[HSE06+D3] monoclinic WMoSe₂Te₂ (Cm): cell parameter a = 14.04 Å, unit cell dimension b = 3.375 Å, unit-cell parameter c = 5.850 Å, ρ = 8.413 g cm⁻³, mean nearest-neighbour (NN) spacing = 2.572 Å, angle between the a and c axes of the conventional cell = 99.37 deg
[OFR2] delafossite PdCoO2 (R-3m), Sc substituting for Co, 1 in 7 (remark: doubtful: it includes the strain energy of another functional's geometry): energy of substitution = -4.6 eV
[r2SCAN+SOC] TiPdTe4 (P-3m1), Zr substituting for Ti, 1 in 4: density of states within about 0.4 eV of the Fermi energy = 0.560 states/eV per atom
[r2SCAN0] tetragonal InGaB₂N₄ (I4̄2m), neutral Ga-on-In antisite defect, supercell size: 72 atoms: calculated width of the largest electronic gap close to EF = 4.417 eV, calculated HOMO-LUMO gap = 4.417 eV